* K2ScTlCl6 in R3, R3-ordered, unlike-pair fraction 100%: HSE06 calculated energy gap 4.9 eV
* In2NbSbO8 in P2: GW (G₀W₀@PBE) calculated energy gap 4.0 eV
* Hf5MoC4N2 in C2/m: r2SCAN calculated energy gap 0.0 eV
* ordered Ba0.25Ca0.75Se in Cmmm: r2SCAN calculated energy gap 2.4 eV
* Mg4Ta2Ni3Pd3 in P4/mmm: PBEsol calculated energy gap 0.0 eV
* Sr3PbSn2O9 in P-3m1: r2SCAN calculated energy gap 0.9 eV
* SrHg2InBi in C2/m, +1% biaxial strain in the (010) plane: HSE06 calculated energy gap 0.0 eV
* RbKMoCl4Br2 in C2: HISS calculated energy gap 2.2 eV
* Sc3Au2Al4 in C2/m, constrained to the Sc3Au2Ga4 lattice: r2SCAN calculated energy gap 0.0 eV
* triclinic WO3: LDA calculated energy gap 1.3 eV [experimental value: band gap 2.6 eV (δ (triclinic), before transition to ε phase near -40 C)]
* Cr2O3 in Immm, ++− spin pattern: HSE06 calculated energy gap 3.5 eV [experimental value: Cr2O3 (eskolaite, R-3c): band gap 3.5 eV]
* Na2Hg2CaBi2 in R-3m: HSE06 calculated energy gap 0.0 eV